First-principles data

Calculations on Cu_6 on single-layer MoTe₂ (lowest flat-lying form) with r²SCAN+rVV10 yield a min. d(Cu–Cu), intracluster of 2.36 Å, a nearest-neighbor distance to a surface Te atom of 2.54 Å, a total Bader charge of the cluster of 0.09 e, a sum of the Hirshfeld spin moments of the cluster atoms of 0.0 Bohr magnetons and a cluster/support interaction energy with the isolated cluster kept at its adsorbed geometry (positive for attraction) of 3.56 eV.
With LAK on r²SCAN geometries, we obtain for an O atom (bonded to 1 In, 1 Ga and 1 Zn; to 2 In, 1 Ga and 1 Zn without the defect; 2.30 Å from the defect) at an O vacancy (charge +2; the missing O was bonded to 1 In, 1 Ga and 2 Zn; nearest metals Zn at 2.1 Å, In at 2.5 Å, Ga at 2.6 Å, Zn at 2.7 Å and Zn at 3.5 Å) in amorphous In-Ga-Zn oxide (In:Ga:Zn = 4:2:3) (remark: such values missed their lab check; a learned potential made the glass; includes a lasting rearrangement of the glass) a C_Q (e²qQ/h) of ¹⁷O of 2.57 MHz.
Calculations on dissociative electron ionisation of an isolated C₂H₄ molecule giving neutral C₂H₃, H⁺ and 2 outgoing electrons (parent molecule: ethylene) with ωB97M-V//ωB97X-D3(BJ) yield a thermochemical reaction threshold ΔE(0 K) of 18.15 eV.
With scalar-relativistic Hartree-Fock, we obtain for an isolated pair of neutral Si and Ca atoms (lowest electronic state found, classical scattering by the repulsive part of the potential, by centre-of-mass energy) (remark: not checked against measurements) a momentum transfer cross-section σ_mt at a collision energy of 100 eV of 3.44 Å², a momentum transfer cross-section σ_mt at a collision energy of 300 eV of 1.87 Å², a momentum transfer cross-section σ_mt at a collision energy of 1000 eV of 0.796 Å² and a momentum transfer cross-section σ_mt at a collision energy of 3000 eV of 0.345 Å².
Calculations on regular O atom near the a-HfO₂/a-In₃GaZn₂O₈ interface (0.7 Å into the amorphous In3GaZn2O8 from interface 2, total charge +1, reaction: O-H → H on another O, sought towards the channel's middle) with r²SCAN + harmonic transition-state theory (remark: one path at one site in one model; only H's modes are counted, with one too many at the saddle; no tunnelling; not checked against measurements) yield a forward kinetic isotope effect, k_H/k_D, at 125 °C of 2.1 and a forward kinetic isotope effect, k_H/k_D, at 400 °C of 1.5.
Calculations on La on Zr's site in HfZrO4 (space group Pc) (polar orthorhombic phase, Hf and Zr in alternate (001) planes, charge -1) with DFT-r2SCAN yield an avg. Bader charge (3 Hf sites, 3.5 Å from defect center) of 2.65 e, a q_Bader(Hf) for one atom 3.6 Å from the defect center of 2.65 e, a q_Bader(O) for one atom 3.6 Å from the defect center of -1.33 e, a q_Bader(Zr) for one atom 3.6 Å from the defect center of 2.67 e, a q_Bader(Hf) for one atom 3.7 Å from the defect center of 2.64 e and a q_Bader(Zr) for one atom 3.8 Å from the defect center of 2.65 e.
With LDA on r²SCAN+rVV10 geometries, we obtain for a free-standing (101) film of 6 cation layers cut from tetragonal (P42/nmc) HfO2 (indexed on a 3.6 × 3.6 × 5.2 Å cell, bare, doped with 2 Nd for Hf and 1 O vacancy per 45 Å² cell, dopants in the middle layers) (remark: not checked against measurements; includes the doped film's leaving its phase) a solution energy (taking up hexagonal Nd2O3 and giving off monoclinic HfO2) of -0.566 eV per Nd and a vacuum-level step change abs(ΔE_vac(doped) − ΔE_vac(undoped)) of 0.41 eV.
Calculations on the ligand detachment step from AlH₂(hfac)* to AlH₂* + hfac* at the Ru(0001) surface (hfac: hexafluoroacetylacetonate) with optB88-vdW//rev-vdW-DF2 (remark: the same calculation in rev-vdW-DF2 missed its lab check) yield an activation energy from the adsorbed reactant of 1.22 eV and a transition-state energy referenced to the vapour-phase reactant of -2.48 eV.
Calculations on an O atom (of a hydroxyl; neighbours In at 2.24 Å (which has 6 O), In at 2.28 Å (6 O), In at 2.36 Å (6 O); H at 0.974 Å; 0.97 Å from the defect) at interstitial H (charge +1; as a hydroxyl; nearest metals In at 2.5 Å, In at 2.6 Å, In at 2.7 Å, In at 2.9 Å and In at 3.1 Å) in a-InGaZnO (In:Ga:Zn = 10:1:1) with LAK with a full core hole on r²SCAN geometries (remark: such values missed their lab check; a learned potential made the glass; includes a lasting rearrangement of the glass) yield an O K-edge onset energy relative to that of the same atom in the defect-free cell of 2.24 eV and an E_centroid(with defect) − E_centroid(without defect) for the same atom's O K-edge absorption of 1.03 eV.
With harmonic transition-state theory on r²SCAN+rVV10//rev-vdW-DF2, we obtain for the elementary step CH₃NH₂* → CH₂NH₂* + H* at the Al/Co-terminated (110) surface of CoAl (remark: the same calculation in rev-vdW-DF2 missed its lab check on barriers; the slab's lower magnetic state isn't used) a log10 of the rate constant of the forward reaction in s⁻¹ at 200 °C of 6.2, a log10 of the rate constant of the forward reaction in s⁻¹ at 300 °C of 7.3, a log10 of the rate constant of the forward reaction in s⁻¹ at 400 °C of 8.1, a log10 of the reverse rate constant in s⁻¹ at 300 °C, per site at unit coverages of 4.1 and a base-10 logarithm of the reactive sticking coefficient at 300 °C of 0.0.
Calculations on the oxidative addition Ir(CH₂CHCH₂)(CO)₂(g) + NH₃(g) → IrH(CH₂CHCH₂)(NH₂)(CO)₂(g) with ωB97X-D3(BJ) (remark: a species has a lower, rearranged form) yield a S(products) − S(reactants) at 298 K and 1 bar of -154.2 J/(mol K) and a ΔZPE_rxn of 5.4 kJ mol⁻¹.
Calculations on the ionization of [HfF(OH)₃(H₂O)₂] in water to its conjugate base [HfF(OH)₄(H₂O)]⁻ and H⁺ with PBE0-D3(BJ)/SMD//B3LYP-D4 with no outer waters and a literature proton hydration energy (remark: the same calculation in ωB97M-V/SMD missed its lab check; the method's mean absolute error on like measurements is 4.1 log units) yield a pKa (25 °C) of 9.8.
With transition-state theory on HSE06-D3(BJ)//r²SCAN+rVV10, we obtain for the reaction O-H* + Ru(EtCp)2 → O-Ru(EtCp)* + EtCpH (Ru(EtCp)2 = bis(ethylcyclopentadienyl)ruthenium) on a-Al₂O₃ slab with 7.2 surface OH per nm² (1.11 nm² cell, gas at 10 Pa) (remark: not checked against measurements; one patch of a glass that a learned potential made; the slab has a lower form) an Arrhenius activation energy of the gaseous product's desorption step, 250 °C of 0.80 eV and a log10(k_des/s⁻¹) of the gaseous product at 250 °C of 12.5.
With binary-encounter-Bethe (BEB) theory on Hartree-Fock orbitals with an ωB97M-V threshold, we obtain for gaseous AlMe(NEt2) (name: (diethylamido)(methyl)aluminium) (remark: not checked against measurements) a total electron ionization (EI) cross-section maximum of 19.2 Å² and an electron ionization (EI) cross-section peak energy of 70 eV.
With DFT-HSE06, we obtain for magnesium substituting for titanium in tetragonal BaTiO₃ (space group P4mm) (with the pure elements as reservoirs) (remark: the perfect host is probably unstable at 0 K; a hybrid suits this metal reservoir poorly; not checked against measurements) a defect formation energy E^f for a mid-gap Fermi level of 3.76 eV, an equilibrium charge state for a mid-gap Fermi level of -2 e, an E_f(q = +1, E_F = E_VBM) of 5.68 eV and an E_f(q = -2, E_F = E_VBM) of 7.13 eV.
With DFT-r2SCAN, we obtain for a Zn atom (bonded to 4 O; 3.65 Å from the defect) at interstitial H (charge -1; as H on metal; nearest metals Zn at 1.7 Å, Zn at 1.8 Å, Ga at 3.3 Å, In at 3.5 Å and In at 3.6 Å) in reduced-density amorphous InGaZnO₄ (ρ = 5.24 g cm⁻³) (remark: not checked against measurements; a learned potential made the glass; usually not the lowest form at this charge; includes a lasting rearrangement of the glass; without the cell's charged background, about 0.2 eV higher per unit of positive charge; with the core hole its sign may differ) a Zn 1s binding energy shift in the initial-state approximation, relative to the Zn mean in the pristine film of 0.35 eV and an initial-state ΔBE(Zn 1s) vs. the same atom without the defect of 0.42 eV.
With r²SCAN + T-matrix and Boltzmann transport, we obtain for aluminum at an interstitial site in MgO (space group Fm-3m) (charge +3, no free-carrier scattering, 1e20 defects/cm³) (remark: this method missed its lab check on dopants that give free carriers; the defect's scattering is probably a little low) an average phonon-defect scattering rate at 2 THz of 80 ns⁻¹, an average phonon-defect scattering rate at 3 THz of 370 ns⁻¹, an average phonon-defect scattering rate at 4 THz of 690 ns⁻¹, an average phonon-defect scattering rate at 6 THz of 290 ns⁻¹, an average phonon-defect scattering rate at 8 THz of 250 ns⁻¹ and an average phonon-defect scattering rate at 12 THz of 330 ns⁻¹.
With rev-vdW-DF2//r²SCAN+rVV10, we obtain for the reaction [C6H4N3]* + Mo(CO)6 → [C6H4N3]Mo(CO)5* + CO at a full inhibitor layer of benzotriazole (bound by benzotriazole + OH* → C6H4N3* + H2O; 2.1 per nm²), less one molecule per cell, on amorphous SiO2 with 4.1 OH per nm² (1.45 nm² cell) (remark: not checked against measurements; from a constrained structure, not a true saddle; one patch of a glass that a learned potential made; the reference layer relaxed to a lower form; the slab has a lower form) a transition-state level, with the zero of energy at the separated reactants of 0.97 eV and an energy barrier with respect to the adsorbed state of 1.47 eV.
Calculations on the aqueous cleavage of the Si-N bond of Si(OSiH3)2(OH)-NHSiH3 (a cluster model of silicon oxynitride) by HF2⁻ (3 further explicit waters, etchant at 1 mol/L, associative path) with ωB97M-V/SMD//B3LYP-D4 (remark: this method missed its lab check) yield a free energy of the pre-reaction complex with respect to the isolated reactants at 25 °C of 17.9 kJ mol⁻¹, a ΔG of TS1 for Si-F bond formation at 25 °C with respect to the separate reactants of 55.4 kJ mol⁻¹, a free energy of the adduct intermediate relative to the isolated reactants at 25 °C of 7.3 kJ mol⁻¹, a G(TS2) − G(separated reactants) for the Si–N bond-breaking step at 25 °C of 10.1 kJ mol⁻¹ and a relative Gibbs energy of the post-reaction complex (25 °C, separated reactants as zero) of -13.5 kJ mol⁻¹.
Calculations on a neutral Te atom on P's site in H-terminated InP(001)-(2×2) (one H on each dimer, 1.39 nm² cell) with rev-vdW-DF2//r²SCAN+rVV10 (remark: r2SCAN+rVV10 missed its lab check; the dopant has lost some of that site's bonds) yield a segregation energy from the ninth atomic layer to the top atomic layer (a threefold site next to one anion) (negative if favourable) of -0.65 eV.
Calculations on CH3 adsorbed on Ir(211) with RPBE//rev-vdW-DF2 (remark: the same calculation in rev-vdW-DF2 missed its lab check on binding energies) yield a harmonic free energy of adsorption at 10 Pa and 200 °C of -0.96 eV, a harmonic free energy of adsorption at 10 Pa and 300 °C of -0.71 eV and a harmonic free energy of adsorption at 10 Pa and 400 °C of -0.47 eV.
With HSE06 on r²SCAN+rVV10 geometries, we obtain for an unsupported 8-cation-layer ZrO₂ (100) slab cleaved from the tetragonal P42/nmc phase (indexed on a 3.6 × 3.6 × 5.2 Å cell, with 3 × (O replaced by NH) on each face per 37 Å² cell) (remark: not checked against measurements) a parent-crystal ΔE vs. bulk monoclinic (P21/c) of 95.3 meV per cation.
Calculations on Li on Al's site next to a vacancy of N in wurtzite AlN (space group P63mc) (in its lowest form at each charge) with DFT-HSE06 (remark: not checked against measurements) yield a lowest principal value of the defect elastic dipole, q = -1, Fermi energy at the valence-band maximum (expansion positive) of -6.6 eV, a middle of the three eigenvalues of the elastic dipole P, charge state q = -1, Fermi level pinned at the VBM, P > 0 for expansion of 4.0 eV and a highest elastic dipole principal value for the defect with charge -1, Fermi level at the top of the valence band (expansion positive) of 6.6 eV.
Calculations on the dissociation of an isolated AlHCl molecule into AlCl and H⁻ upon capture of a free electron with PBE0-D3(BJ)//ωB97X-D3(BJ) (remark: not checked against measurements) yield a thermochemical reaction threshold ΔE(0 K) of 0.96 eV.